Sc<sub>8</sub>Ta in I4/mmm, #139, (001) face, 4.5 Å slab by HSE03 => density of electronic states g(E) within roughly 0.2 eV on either side of the Fermi level 1.397 states/eV per atom
RuCoNi in C2/m, (100) surface, 5.2 Å film by PBEsol => density of electronic states g(E) within roughly 0.2 eV on either side of the Fermi level 1.599 states/eV per atom, spin polarization P close to the Fermi level 8.18 %, maximum site-projected spin moment 1.128 Bohr magnetons
CaY<sub>4</sub>Rh<sub>5</sub> in P4/mmm, #123, (101) face, 10.0 Å slab by optB88-vdW => density of electronic states g(E) within roughly 0.2 eV on either side of the Fermi level 0.577 states/eV per atom
CrRu<sub>2</sub> in C2/m, #12, (001) face, 18.1 Å slab by PBEsol => density of electronic states g(E) within roughly 0.2 eV on either side of the Fermi level 1.090 states/eV per atom, spin polarization P close to the Fermi level 5.09 %, maximum site-projected spin moment 1.669 Bohr magnetons